{"formula": "B3N2As", "sg": "I-4m2", "xc": "GFN1-xTB (tight binding)", "average electron effective mass [m_0]": 1.08}
{"formula": "Nb3W", "sg": "Fm-3m, cubic", "xc": "PBEsol", "volume per atom [Å^3/atom]": 16.9}